DFT results

Q: What does HSE06 with spin–orbit coupling give for In0.9375Ga0.0625As/GaAs0.125Sb0.875 on AlAs0.25Sb0.75(001)?
A: The conduction band lineup (GaAs0.125Sb0.875 measured from In0.9375Ga0.0625As) is 0.783 eV, the valence band lineup (In0.9375Ga0.0625As measured from GaAs0.125Sb0.875) is -0.523 eV, the theoretical Eg(In0.9375Ga0.0625As) is 0.321 eV and the theoretical Eg(GaAs0.125Sb0.875) is 0.581 eV.

Task: estimate the r²SCAN result for barium in aluminum at 600 K.
Answer: Gibbs energy of GB segregation -2.36 eV, lowest site segregation energy ΔE_seg -3.55 eV and volume change per dissolved impurity atom 32.8 Å³

Task: estimate the r2SCAN+rVV10 with HSE06 band edges result for a cubic Na2S(111)/cubic CdTe(111)B junction, fit 2.
Answer: valence band lineup (Na2S measured from CdTe) -1.41 eV and conduction band lineup (Na2S measured from CdTe) 0.883 eV

Q: What does r2SCAN+rVV10 give for orthorhombic Bi2TeO6(010) on top of cubic C(100)?
A: The shortest interfacial contact distance is 1.22 Å.

Task: estimate the r²SCAN result for TaOs4Al3 (Pmma).
Answer: ΔHf -0.40 eV atom⁻¹

Task: estimate the r2SCAN+rVV10 with HSE06 band edges result for cubic ZnS(110) with an orthorhombic Zr2Se(100) overlayer (remark: this method failed a lab check: a barrier's change between two metals on one substrate).
Answer: φBn 0.970 eV and φBp 2.43 eV

Q: What does r2SCAN+rVV10 give for Cmcm TaB(111) on Cmcm NbB(111)?
A: The work of separation (WoS) is 7.12 J/m², the shortest interfacial contact distance is 1.89 Å and the contact potential difference V_CPD is 0.190 eV.

Q: What does HSE06 with spin–orbit coupling give for the junction between GaSb and Al0.75In0.25As on a (001) AlAs0.55Sb0.45 substrate?
A: The conduction band lineup (Al0.75In0.25As measured from GaSb) is -0.0919 eV, the valence band lineup (GaSb measured from Al0.75In0.25As) is 1.19 eV, the theoretical Eg(GaSb) is 0.650 eV and the theoretical Eg(In0.25Al0.75As) is 1.75 eV.

Task: estimate the DD-RSH-CAM with spin-orbit coupling result for YScO3 (R-3).
Answer: theoretical band-gap energy 7.59 eV
In experiments on YScO3 (amorphous), the band gap is 6.0 eV (film).

Task: estimate the r2SCAN+rVV10 result for a film of Hf(0001) on HfO2(210) (polar orthorhombic hafnia type) (remark: this method failed a lab check: a work of adhesion's change between two substrates).
Answer: interfacial cleavage energy 2.08 J/m², metal–substrate work of adhesion Wa (not exceeding 2σ_metal) 2.08 J/m² and wetting angle 92.2 degrees

Task: estimate the r2SCAN with HSE06 band edges result for RuO2 on ZnS(001) (remark: this method failed a lab check: a barrier's change between two contacts on one III–V crystal; this method failed a lab check: a barrier's change between two nitrides or other such compounds on Si or Ge).
Answer: φBn 2.23 eV and φBp 1.13 eV

Task: estimate the r2SCAN+rVV10 result for Fm-3m LuS(100) on F-43m ZnS(100).
Answer: shortest interfacial contact distance 2.68 Å and dipole-induced potential shift at the interface -0.706 eV

Task: estimate the r2SCAN+rVV10 result for a film of Ir(001) on fluorite-structured ThO2(111) (remark: this method failed a lab check: a work of adhesion's change between two substrates).
Answer: interfacial cleavage energy 1.65 J/m², metal–substrate work of adhesion Wa (not exceeding 2σ_metal) 1.65 J/m² and wetting angle 122 degrees

Task: estimate the r2SCAN+rVV10 result for cubic YP(100) on top of orthorhombic SrSnO3(010).
Answer: shortest interfacial contact distance 2.37 Å and dipole-induced potential shift at the interface 0.694 eV

Task: estimate the r2SCAN+rVV10 with HSE06 band edges result for a rhombohedral CdCl2(0001)/trigonal Mg4Nb2O9(0001) junction.
Answer: valence band lineup (CdCl2 measured from Mg4Nb2O9) -2.21 eV and conduction band lineup (CdCl2 measured from Mg4Nb2O9) -2.60 eV

Task: estimate the r2SCAN+rVV10 result for Fm-3m Al(100) on P-4m2 CdZnTe2(100) [zincblende (110)], fit 3.
Answer: shortest interfacial contact distance 2.67 Å and dipole-induced potential shift at the interface -0.261 eV

Q: What does r2SCAN+rVV10 give for cubic Ta(110) on top of cubic BAs(110)?
A: The shortest interfacial contact distance is 2.36 Å and the dipole-induced potential shift at the interface is 0.216 eV.

Q: What does r2SCAN with HSE06 band edges give for α-FeSi2/GaP(110) (remark: this method failed a lab check: a barrier's change between two contacts on one III–V crystal; this method failed a lab check: a barrier's change between two nitrides or other such compounds on Si or Ge)?
A: The φBn is 1.11 eV and the φBp is 1.12 eV.

Q: What does r2SCAN+rVV10 with HSE06 band edges give for C2/m Ni3Sn4(001) on Fm-3m MgO(100), fit 2 (remark: this method failed a lab check: a barrier's change between two metals on one substrate)?
A: The φBn is 3.70 eV and the φBp is 2.99 eV.

Task: estimate the r2SCAN+rVV10 with HSE06 band edges result for orthorhombic MgSiN2(010) with a hexagonal V2GaC(0001) overlayer (remark: this method failed a lab check: a barrier's change between two metals on one substrate).
Answer: φBn 2.47 eV and φBp 3.12 eV

Task: estimate the r2SCAN+rVV10 with HSE06 band edges result for PtSTe on WSSe (remark: this method failed a lab check: barrier for holes).
Answer: valence band lineup (WSSe measured from PtSTe) -0.244 eV

Task: estimate the r2SCAN+rVV10 result for cubic Al(111) on top of rhombohedral Zn2SiO4(21-31), fit 3.
Answer: shortest interfacial contact distance 1.81 Å and dipole-induced potential shift at the interface -0.0245 eV

Q: What does r²SCAN give for Zr3NbN (Pm-3m)?
A: The magnetic moment is 0.00 Bohr magnetons per atom.

Task: estimate the HSE06 with spin–orbit coupling result for In0.75Ga0.25As/Al0.6875Ga0.3125As0.75Sb0.25 on In0.25Al0.75As(001).
Answer: conduction band lineup (Al0.6875Ga0.3125As0.75Sb0.25 measured from In0.75Ga0.25As) 0.979 eV, valence band lineup (In0.75Ga0.25As measured from Al0.6875Ga0.3125As0.75Sb0.25) 0.195 eV, theoretical Eg(In0.75Ga0.25As) 0.468 eV and theoretical Eg(Al0.6875Ga0.3125As0.75Sb0.25) 1.64 eV

Q: What does r2SCAN+rVV10 give for Fd-3m TiW(100) [bcc (100)] on P42/mnm ZnSb2O6(100) (remark: this method failed a lab check: work of separation)?
A: The work of separation (WoS) is 4.38 J/m².

Q: What does r2SCAN+rVV10 give for trigonal Ta2N(10-10) on top of cubic CdF2(110) (remark: this method failed a lab check: work of separation)?
A: The work of separation (WoS) is 2.65 J/m².

Q: What does r2SCAN+rVV10 with HSE06 band edges give for Fm-3m SrF2(111) on Pnma PbBr2(001)?
A: The valence band lineup (SrF2 measured from PbBr2) is -2.91 eV and the conduction band lineup (SrF2 measured from PbBr2) is 2.65 eV.

Task: estimate the r2SCAN+rVV10 with HSE06 band edges result for cubic NaBr(100) with a cubic Pd13Te3(100) overlayer (remark: this method failed a lab check: a barrier's change between two metals on one substrate).
Answer: φBn 1.80 eV and φBp 3.54 eV

Task: estimate the r²SCAN result for HfRu2PdIn2 (P4/mmm).
Answer: calculated density 11.76 g/cc, formation energy ΔEcp relative to the most competing phases 17 meV/atom, atomisation energy per atom 5.18 eV atom⁻¹ and DOS(EF) 0.24 per eV per atom

Task: estimate the r²SCAN result for trigonal V6C5.
Answer: bulk modulus K 251 GPa

Q: What does r2SCAN+rVV10 with HSE06 band edges give for cubic Li3Sb(110) with a cubic Al(110) overlayer (remark: this method failed a lab check: a barrier's change between two metals on one substrate)?
A: The φBn is 0.334 eV and the φBp is 0.695 eV.

Q: What does r²SCAN give for Ta4Ni4B3(20-21) (P-6m2, hexagonal) (spin-paired calculation)?
A: The surface energy σ is 2.34 J/m².